DFT-LDA run on cubic Na3Sb (Fm-3m), (001) biaxial strain, ε = +2.25% finished: total energy per atom referenced to zero strain = 1.046 meV per atom, ⟨σ∥⟩ (tension positive) = 0.414 GPa
EAM (force field) run on TiPd7 (I4/mmm), -1.2% biaxial strain in the (100) plane finished: total energy per atom referenced to zero strain = 1.620 meV per atom, ⟨σ∥⟩ (tension positive) = -1.493 GPa
r2SCAN meta-GGA run on chalcopyrite AgGaS2 (I-42d), -3% biaxial strain in the (001) plane finished: total energy per atom referenced to zero strain = 8.007 meV per atom, ⟨σ∥⟩ (tension positive) = -2.033 GPa
r2SCAN+D3(BJ) run on Zn6Te5S (Cm), (001) biaxial strain, ε = +2% finished: total energy per atom referenced to zero strain = 6.769 meV per atom, ⟨σ∥⟩ (tension positive) = 1.961 GPa
Tersoff (force field) run on ordered Si0.4375Ge0.5625 (P3m1), +0.8% [0001] uniaxial strain finished: total energy per atom referenced to zero strain = 0.687 meV per atom, stress along the uniaxial loading direction (positive for tension) = 1.281 GPa
DFT (PBEsol) run on ordered TiSnTe1.5S0.5Se2 (P1), +3.6% shear, axes [010] and [001] finished: total energy per atom referenced to zero strain = 1.151 meV per atom, shear stress σs = 0.338 GPa
r2SCAN+rVV10 run on SnSb2Te4 (R-3m), -1.5% [1-100] uniaxial strain finished: total energy per atom referenced to zero strain = 1.316 meV per atom, stress along the uniaxial loading direction (positive for tension) = -0.848 GPa
MACE-MPA-0 (machine-learned potential) run on BaSrCa2P2O (I4mm), ε = +1% along [001], all other strain components zero finished: total energy per atom referenced to zero strain = 0.777 meV per atom, stress along the uniaxial loading direction (positive for tension) = 0.970 GPa
TM run on Pb2SnSe2Te (P-3m1), (10-10) biaxial strain, ε = +3% finished: total energy per atom referenced to zero strain = 11.32 meV per atom, ⟨σ∥⟩ (tension positive) = 1.959 GPa
GFN1-xTB (tight binding) run on tungstenite (WS2) (P63/mmc), -1.5% [1-100] uniaxial strain (remark: doubtful: it relaxed to a cell whose proportions differ from the given one's by over 8%) finished: total energy per atom referenced to zero strain = 2.438 meV per atom, stress along the uniaxial loading direction (positive for tension) = -3.089 GPa
AM05 run on SrLa2S2F4 (I4/mmm), +1% (001) biaxial strain, out-of-plane dimension fixed finished: total energy per atom referenced to zero strain = 1.758 meV per atom, ⟨σ∥⟩ (tension positive) = 1.950 GPa
r2SCAN+D3(BJ)-ATM run on SrCaO2 (I41/amd), +1.5% uniaxial strain along [110] finished: total energy per atom referenced to zero strain = 1.728 meV per atom, stress along the uniaxial loading direction (positive for tension) = 2.391 GPa
MACE-MPA-0 (machine-learned potential) run on InGa6P7 (Imm2), +2.4% (001) biaxial strain, out-of-plane dimension fixed finished: total energy per atom referenced to zero strain = 13.05 meV per atom, ⟨σ∥⟩ (tension positive) = 3.829 GPa
DFT (PBEsol) run on BaAgP (P-6m2), -3% [0001] uniaxial strain finished: total energy per atom referenced to zero strain = 6.276 meV per atom, stress along the uniaxial loading direction (positive for tension) = -2.618 GPa
r2SCAN meta-GGA run on Cs4AuCuAs2 (C2/m), -1.5% [100] uniaxial strain finished: total energy per atom referenced to zero strain = 0.439 meV per atom, stress along the uniaxial loading direction (positive for tension) = -0.260 GPa
optB88-vdW run on WSTe (R3m), (0001) biaxial strain, ε = -1.5% finished: total energy per atom referenced to zero strain = 6.574 meV per atom, ⟨σ∥⟩ (tension positive) = -3.211 GPa